Computed values

Task: estimate the BEEF-vdW result for Ru2IrCuAl2 [P4/mmm, #123] (remark: without LO-TO splitting).
Answer: highest optical phonon frequency at Γ 371 cm⁻¹

Task: estimate the r2SCAN+SOC result for AgCu5Zn4 [P4/mmm].
Answer: density of states within about 0.2 eV of the Fermi energy 0.254 states/eV per atom

Q: What does r2SCAN meta-GGA give for Nb_Ti in TiCoAs [Pnma, #62] (on 1 of 8 sublattice sites)?
A: The density of states within about 0.4 eV of the Fermi energy is 0.571 states/eV per atom.

Task: estimate the PBEsol+D3 result for InSiTe3 [P-31m, #162].
Answer: directionally averaged hole effective mass (harmonic mean) 0.365 m0

Q: What does DFT-LDA give for a (110) slab of galena (lead(II) sulfide) [Fm-3m, #225] (slab thickness = 6.3 Å) (remark: doubtful: it includes the strain energy of another functional's geometry)?
A: The E_surf is 0.74 J/m2.

Task: estimate the HSE06 hybrid DFT result for the (11-20) surface of ScAgTe2 [R3m] (4.2 Å film).
Answer: E_vac − E_CBM 3.63 eV

Task: estimate the HSE06 hybrid DFT result for N_O in aluminium niobate (AlNbO4) [F-43m, #216] (on 1 of 16 sublattice sites).
Answer: theoretical largest gap near EF 3.554 eV, theoretical E_gap (HOMO-LUMO) 1.317 eV and total spin moment per cell 1 Bohr magnetons

Task: estimate the DFT (PBEsol) result for ScRu4Sn3 [I4/mmm, #139].
Answer: bulk modulus B0 196 GPa

Q: What does r2SCAN meta-GGA give for Ba2Cd2SeS3O16 [P1, #1]?
A: The enthalpy of mixing ΔH_mix from the R-3 end members BaCdS2O8 and BaCdSe2O8 is 2.060 meV atom⁻¹.

Task: estimate the DFT (PBEsol) result for neutral Nb_Ta in TaNb3W2C3 [P3m1, #156] (36 atoms per supercell, pure elements as reference).
Answer: formation enthalpy 0.16 eV

Q: What does DFT-LDA give for a neutral Ga vacancy (5-fold site) in BaIrPtGa2 [P4/nmm] (30-atom cell, from the pure elements) (remark: doubtful: it includes the strain energy of another functional's geometry)?
A: The formation enthalpy is 3.24 eV.

Q: What does HSE06 hybrid DFT give for fluorite-type PtAl2 [Fm-3m]?
A: The density of states within about 0.4 eV of the Fermi energy is 0.339 states/eV per atom.

Q: What does DFT (PBEsol) give for Pb_Sn (6-fold site) in Sn3As2Se6 [P-3, #147] (on 1 of 9 sublattice sites)?
A: The density of states within about 0.4 eV of the Fermi energy is 0.221 states/eV per atom.

Q: What does PET-MAD-S 1.6 (machine-learned potential) give for neutral V_Si (site 1 of 4) in Sn5Ge3Si4 [P3m1, #156] (36 atoms per supercell, pure elements as reference) (remark: doubtful: a label or description may not fit the structure that was computed)?
A: The formation enthalpy is 0.20 eV.

Q: What does r2SCAN meta-GGA give for neutral V_Fe in HfRu2FeC [P4/mmm, #123] (30 atoms per supercell, pure elements as reference) (remark: doubtful: the cells may be in different spin or electronic states, so their differences needn't come from the stated change)?
A: The formation enthalpy is 0.13 eV.

Q: What does r2SCAN+D4 give for Cu2STe [I-42d, #122]?
A: The density of states within about 0.2 eV of the Fermi energy is 0.677 states/eV per atom.

As measured, SnSe2 (P-3m1) has a band gap of 1.0 eV.
Task: estimate the rev-vdW-DF2 result for CdI2-type tin(IV) selenide.
Answer: theoretical largest gap near EF 0.299 eV and theoretical E_gap (HOMO-LUMO) 0.299 eV

Task: estimate the WC result for a (10-10) slab of SrNiCu2 [R-3m, #166] (slab thickness = 5.9 Å).
Answer: work function Φ 2.88 eV

Task: estimate the DFT (PBEsol) result for a (010) slab of Pb2SnSe3 [Cmmm, #65] (slab thickness = 9.1 Å).
Answer: E_vac − E_CBM 3.91 eV

Task: estimate the r2SCAN meta-GGA result for a (10-10) slab of KRhSe2 [P-3m1, #164] (slab thickness = 16.5 Å).
Answer: E_vac − E_VBM 3.68 eV

Task: estimate the PBEsol+SOC result for a neutral Ge vacancy (site 3 of 9) in Sn4Ge9Si3 [P1] (32-atom cell, from the pure elements) (remark: doubtful: it includes the strain energy of another functional's geometry).
Answer: formation enthalpy 1.35 eV

Q: What does r2SCAN meta-GGA give for Ba2SrLa4O9 [R3, #146]?
A: The enthalpy of mixing ΔH_mix from the R3 end members Ba3La4O9 and Sr3La4O9 is -2.469 meV atom⁻¹.

Q: What does optB88-vdW give for neutral V_Y in Mg3Y3PtCuAl [P3, #143] (27 atoms per supercell, pure elements as reference) (remark: doubtful: it includes the strain energy of another functional's geometry)?
A: The formation enthalpy is 2.72 eV.

Task: estimate the DFT (PBEsol) result for neutral O_i in MgTiPd14 [P4/mmm, #123] (32 atoms per supercell, pure elements as reference).
Answer: formation enthalpy -0.60 eV

Task: estimate the r2SCAN meta-GGA result for Y substituting for Sr (site 3 of 3) in BaSr7Ti8O24 [Pm-3m] (1 in 7) (remark: doubtful: a reported test of magnetic order or of stability may not show what is said of it).
Answer: ⟨dNN⟩ (dopant site, 12-fold coordination) 2.679 Å

Q: What does DFT (PBEsol) give for HfGaAl2 [Fmmm, #69]?
A: The average volume per atom is 17.0 A^3/atom.

Q: What does HSE06 hybrid DFT give for MgCdTeS [Cm] (remark: doubtful: it includes the strain energy of another functional's geometry)?
A: The enthalpy of mixing ΔH_mix from the Cm end members MgCdTe2 and MgCdS2 is 50.80 meV atom⁻¹.

Q: What does SG4 give for neutral Mo_Nb in NbW5Mo2 [I4/mmm, #139] (32 atoms per supercell, pure elements as reference) (remark: doubtful: it includes the strain energy of another functional's geometry)?
A: The formation enthalpy is 0.28 eV.

Task: estimate the r2SCAN meta-GGA result for neutral v_V in K2VFCl4 [P4/mmm, #123] (simulation box of 32 atoms) (remark: doubtful: the average over energy may be far from the value at the Fermi level itself, and can even change the other way).
Answer: density of states within about 0.4 eV of the Fermi energy 0.380 states/eV per atom and spin polarization around the Fermi energy 57.35 %

Q: What does MS1 give for a sheet of MnNi2S6 [C2/m, #12] (1-layer-thick film)?
A: The net magnetization is 0.33 μ_B/atom.

Task: estimate the MS1 result for Ta3NbC4 [R-3m, #166].
Answer: density of states within about 0.4 eV of the Fermi energy 0.315 states/eV per atom

Q: What does HISS give for Pb_In in AuCu3In [C2/c, #15] (on 1 of 6 sublattice sites)?
A: The density of states within about 0.4 eV of the Fermi energy is 0.213 states/eV per atom.